Calculated properties

| Compound | Space group | System | Method | Remark | Result |
|---|---|---|---|---|---|
| Bi6Se2STe6 | - | 2D sheet | HSE06@PBE | - | electron affinity 4.29 eV |
| Ga4In2As5Sb | P3m1 | Si dopant on an As site (site 3 of 5), dopant: Si, 6.67% | GGA-PBEsol | doubtful: the moment doesn't fit the electron count, so bands are partly filled on this k-mesh | net spin moment of the cell 0.631 μB; largest spin moment on one atom 0.045 μB |
| (0001)-oriented BiLi3 surface | P63/mmc | film thickness 17.0 Å | r²SCAN+D3(BJ) | - | electron affinity 2.14 eV |
| (110)-oriented vacancy-ordered double perovskite PtCs2Br6 surface | - | film thickness 11.3 Å | BLYP | - | ionization potential 6.07 eV |
| (110)-oriented Ni2CoFe surface | Pmmm | film thickness 6.0 Å | GGA-PBE | doubtful: it includes the strain energy of another functional's geometry | surface energy 1.86 J/m2 |
| TaTiC | Imma | Sc dopant on a Ti site, substituted fraction x = 1/8 | GGA-PBEsol | - | lattice constant a 6.081 Å; lattice constant b 6.122 Å; lattice constant c 8.640 Å; mean distance from the doped site to its 3 nearest neighbours 2.244 Å; change in volume per atom 1.568 % |
| B2S2Te | P-3m1 | - | DFT-LDA | - | density of states within about 0.2 eV of the Fermi level 0.290 states/eV per atom |
| PbFCl-type ZrOS | - | - | MACE-MPA-0 (machine-learned potential) | - | formation energy -2.51 eV/atom |
| Na2CoSnO4 | C2/m | - | GGA-PBE | - | shortest distance between two atoms 2.092 Å |
| Ag3Mg | - | thin (111)-oriented layer, ~9 Å thick, outermost Ag replaced by Cd | RPBE | - | work function 3.75 eV |
| HfTiS2Se2 | P-3m1 | neutral H interstitial, 24-atom cell | PBE+D3(BJ) | - | largest shift of a host atom 0.129 Å |
| D03 GaFe3 | Fm-3m | - | GGA-PBEsol | - | theoretical band gap 0.00 eV |
| AlNaI4 | Pnma | K dopant on a Na site, substituted fraction x = 1/4 | r2SCAN meta-GGA | - | substitution energy -0.56 eV |
| AgCuZn3 | P3m1 | - | GGA-PBE | without LO-TO splitting | highest zone-center phonon 219 cm-1 |
| WMoTe4 | Pm | sheet, 2 layers | DFT-LDA | - | density of states within about 0.2 eV of the Fermi level 0.235 states/eV per atom |
| TiO | - | thin (11-20)-oriented layer, ~8 Å thick, outermost Ti replaced by Sn | MS2 | - | density of states within about 0.2 eV of the Fermi level 0.473 states/eV per atom |